r2SCAN+rVV10 predicts that tetrakis(dimethylamido)hafnium adsorbed on a full inhibitor layer of benzoic acid (bound by PhCOOH + OH* → C7H5O2* + H2O; 5.0 per nm²) on amorphous HfO2 with 6.7 OH per nm² (1.19 nm² cell) (remark: not checked against measurements; one patch of a glass that a learned potential made) has an E_ads of the molecule (negative = bound) of -0.74 eV.

optB88-vdW//r2SCAN+rVV10 predicts that tris(dimethylamino)silane adsorbed on a full inhibitor layer of butanethiol (bound by BuSH → C4H9S* + ½ H2; 6.1 per nm²) on clean Cu(111) (1.48 nm² cell) (remark: not checked against measurements) has an E_ads of the molecule (negative = bound) of -0.64 eV.

rev-vdW-DF2//r2SCAN+rVV10 gives HfCl4 adsorbed on a full inhibitor layer of butanethiol (bound by BuSH + OH* → C4H9S* + H2O; 3.8 per nm²) on non-crystalline RuO2 skin on Ru(0001) carrying 3.8 OH groups per nm² (native oxide of ruthenium, modelled) (1.57 nm² cell) (remark: not checked against measurements; includes a rearrangement of the surface; its electronic state is in doubt; one patch of a glass that a learned potential made) an E_ads of the molecule (negative = bound) of -1.07 eV.

optB88-vdW//r2SCAN+rVV10 predicts that Mo(CO)6 adsorbed on a full inhibitor layer of HCOOH (bound by HCOOH → CHO2* + ½ H2; 5.6 per nm²), less one molecule per cell, on clean TiN(100) (1.78 nm² cell) (remark: not checked against measurements; its electronic state is in doubt) has an E_ads of the molecule (negative = bound) of -0.98 eV.

rev-vdW-DF2//r2SCAN+rVV10 predicts that H2 adsorbed on a full inhibitor layer of (dimethylamino)dimethyl(octyl)silane (bound by SiMe2(nOct)(NMe2) + H* → SiC10H23* + C2H7N; 0.7 per nm²) on methylated amorphous SiO2 with 2.8 Si-CH3/nm² and 1.4 OH/nm² (model of SiOCH) (1.45 nm² cell) (remark: r2SCAN+rVV10 missed its lab check on layers' densities and losses; one patch of a glass that a learned potential made; the slab may have a lower form) has an E_ads of the molecule (negative = bound) of -0.09 eV.

ωB97M-V//r2SCAN+rVV10 gives bis(ethylcyclopentadienyl)ruthenium adsorbed on a full inhibitor layer of octylphosphonic acid (bound by OctPO3H2 + NH2* → PC8H18O3* + NH3; 4.3 per nm²) on a-Si3N4 with 4.3 NH2/nm² and 4.3 NH/nm² (1.16 nm² cell) (remark: not checked against measurements; one patch of a glass that a learned potential made; the slab has a lower form) an E_ads of the molecule (negative = bound) of -0.73 eV.

r2SCAN+rVV10 gives HfCl4 adsorbed on a full inhibitor layer of acetylacetone (enol) (bound by Hacac + OH* → C5H7O2* + H2O; 2.8 per nm²), less one molecule per cell, on Cu2O(100) with 5.6 bridging OH per nm² (a model of copper's native oxide) (1.43 nm² cell) (remark: not checked against measurements) an E_ads of the molecule (negative = bound) of -1.96 eV.

rev-vdW-DF2//r2SCAN+rVV10 gives (cyclopentadienyl)indium adsorbed on a full inhibitor layer of (dimethylamino)trimethylsilane (bound by SiMe3(NMe2) → SiC5H14N* + ½ H2; 2.0 per nm²), less one molecule per cell, on clean Mo(110) (1.54 nm² cell) (remark: not checked against measurements) an E_ads of the molecule (negative = bound) of -2.08 eV.

ωB97M-V//r2SCAN+rVV10 predicts that tricarbonyl(trimethylenemethane)ruthenium adsorbed on a full inhibitor layer of (dimethylamino)trimethylsilane (bound by SiMe3(NMe2) → SiC4H12N* + CH3*; 0.9 per nm²) on bare amorphous Al2O3 (1.11 nm² cell) (remark: not checked against measurements; one patch of a glass that a learned potential made) has an E_ads of the molecule (negative = bound) of -0.96 eV.

rev-vdW-DF2//r2SCAN+rVV10 predicts that MoO2Cl2 adsorbed on W(110) surface covered by half a monolayer of oxygen on triply coordinated sites in a (2×1) pattern (1.13 nm² cell) (remark: not checked against measurements; a bond of the adsorbed molecule is much longer than in the gas) has an E_ads of the molecule (negative = bound) of -2.07 eV.

optB88-vdW//r2SCAN+rVV10 predicts that MoCl5 adsorbed on a full inhibitor layer of butanethiol (bound by BuSH → C4H9S* + ½ H2; 7.0 per nm²) on clean Rh(111) (0.99 nm² cell) (remark: not checked against measurements; its electronic state is in doubt; r2SCAN+rVV10's magnetism here may be an artefact; the adsorbed precursor is ionized, so this holds only at about one per cell) has an E_ads of the molecule (negative = bound) of -1.10 eV.

r2SCAN+rVV10 gives tetrakis(dimethylamido)hafnium adsorbed on a full inhibitor layer of benzenethiol (bound by PhSH → C6H5S* + ½ H2; 1.9 per nm²) on clean Ru(0001) (1.57 nm² cell) (remark: not checked against measurements) an E_ads of the molecule (negative = bound) of -0.90 eV.

r2SCAN+rVV10 predicts that tetrakis(dimethylamido)hafnium adsorbed on a full inhibitor layer of butanethiol (bound by BuSH → C4H9S* + H*; 2.5 per nm²), less one molecule per cell, on clean TiC(100) (1.21 nm² cell) (remark: not checked against measurements; crowded by its periodic images) has an E_ads of the molecule (negative = bound) of -2.03 eV.

optB88-vdW//r2SCAN+rVV10 gives methoxo(methyl)bis(methylcyclopentadienyl)hafnium adsorbed on amorphous InGaZnO4 with 6.9 OH/nm² (1.16 nm² cell) (remark: not checked against measurements; one patch of a glass that a learned potential made; the slab has a lower form) an E_ads of the molecule (negative = bound) of -1.74 eV.

rev-vdW-DF2//r2SCAN+rVV10 gives bis(ethylcyclopentadienyl)ruthenium adsorbed on a full inhibitor layer of aniline (bound by aniline + OH* → C6H6N* + H2O; 2.7 per nm²), less one molecule per cell, on Mo native oxide, modeled as a-MoO3 with 4.1 OH/nm² (1.46 nm² cell) (remark: not checked against measurements; one patch of a glass that a learned potential made) an E_ads of the molecule (negative = bound) of -0.84 eV.

ωB97M-V//r2SCAN+rVV10 predicts that HfCl4 adsorbed on Si0.5Ge0.5(100) terminated with OH on the Si atom and H on the Ge atom of every dimer, on alternate sides of the row (1.22 nm² cell) (remark: not checked against measurements; one random arrangement of the alloy) has an E_ads of the molecule (negative = bound) of -1.35 eV.

r2SCAN+rVV10 gives trichloro(cyclopentadienyl)hafnium adsorbed on clean Co(0001) (0.84 nm² cell) an E_ads of the molecule (negative = bound) of -2.18 eV.

HSE06-D3(BJ)//r2SCAN+rVV10 gives H2 adsorbed on a full inhibitor layer of butylphosphonic acid (bound by BuPO3H2 + H* → PC4H10O3* + H2; 5.1 per nm²) on Si(100)-(2×1), with one H on each dimer atom (1.18 nm² cell) (remark: r2SCAN+rVV10 missed its lab check on layers' densities and losses) an E_ads of the molecule (negative = bound) of -0.07 eV.

HSE06-D3(BJ)//r2SCAN+rVV10 gives H2 adsorbed on hydroxylated monoclinic ZrO2(-111), with 4.5 bridging OH per nm², carrying the product of O-H* + Ru(dmpd)2 → O-Ru(dmpd)* + Hdmpd (1.33 nm² cell) (remark: not checked against measurements; includes a rearrangement of the surface; the precursor's own reaction is doubtful) an E_ads of the molecule (negative = bound) of -0.53 eV.

ωB97M-V//r2SCAN+rVV10 gives AsH3 adsorbed on Ge(100)-(2×1) with two H per dimer, one on each dimer atom (1.28 nm² cell) (remark: not checked against measurements) an E_ads of the molecule (negative = bound) of -0.31 eV.